gaseous GaC9H23N2O in the saturated vapor over solid Ga2(C7H17N2O)2(Me)4 (C7H17N2O has SMILES CN(C)CC([O-])CN(C)C), molecular crystal, space group P-1, 1 formula unit per primitive cell, hypothetical packing copied from the In analogue, an ordered model of a disordered crystal by r2SCAN+rVV10//rev-vdW-DF2 (remark: the same calculation in rev-vdW-DF2 missed its lab check on differences between like compounds; melting and decomposition are ignored) -> mole fraction (at the temperature where the vapor pressure is 1 Torr) 1
gaseous Zn2(C17H32N3)2(Et)2 in the saturated vapor over solid Zn2(C17H32N3)2(Et)2 (C17H32N3 has SMILES CCN(CC)C(=NC1CCCCC1)[N-]C1CCCCC1), molecular crystal, space group P-1 by r2SCAN+rVV10//rev-vdW-DF2 (remark: the same calculation in rev-vdW-DF2 missed its lab check on differences between like compounds; melting and decomposition are ignored; a very soft mode may overstate the entropy and pressure) -> mole fraction (at the temperature where the vapor pressure is 1 Torr) 0.0013
gaseous Ti2(OiPr)6Cl2 in the saturated vapor over solid Ti2(OiPr)6Cl2, molecular crystal, space group P43212, 4 formula units per primitive cell by r2SCAN+rVV10//rev-vdW-DF2 (remark: the same calculation in rev-vdW-DF2 missed its lab check on differences between like compounds; melting and decomposition are ignored; a very soft mode may overstate the entropy and pressure) -> mole fraction (at the temperature where the vapor pressure is 1 Torr) 9.1e-05